We ran DFT-HSE06 on Ru on Al's site in wurtzite AlN (P63mc) (charge -1, spin 1, about C3v symmetry, nucleus: Al with 4 N at 1.88 to 1.90 Å, 5.41 Å from the atom with the most spin, mean of 3 alike) (remark: the ground state is unsure) and found that its ²⁷Al quadrupolar coupling constant is 2.10 MHz, its asymmetry of the EFG tensor is 0.31 and its spin-up minus spin-down electron count in the atom's Voronoi cell is 0.001 electrons.
When a substitutional niobium impurity at the aluminum site in corundum (Al₂O₃) (charge -1, spin 3/2, about C3 symmetry, nucleus: Al with 6 O at 1.79 to 2.01 Å, 3.24 Å from the atom with the most spin, mean of 3 alike) is calculated with PBEsol on HSE06 geometries, the ²⁷Al quadrupolar coupling constant is -5.08 MHz and the spin-up minus spin-down electron count in the atom's Voronoi cell is 0.008 electrons.